Computed values

formula, space group, case, theory, result
Al2B2N3P, Pmm2, -, GW (G₀W₀@PBEsol), calculated band gap 2.05 eV
SrBa3Te4, "Pm-3m, no. 221", -, DFT-LDA, hole mass (harmonic mean over directions) 0.322 m_e
BiAgK2, "Cmcm, no. 63", -0.75% uniaxial strain along [100], GGA-PBEsol, hole mass (harmonic mean over directions) 1.270 m_e
Y2PICl2, "Pmmm, no. 47", -, rSCAN, density of states within about 0.2 eV of the Fermi level 0.195 states/eV per atom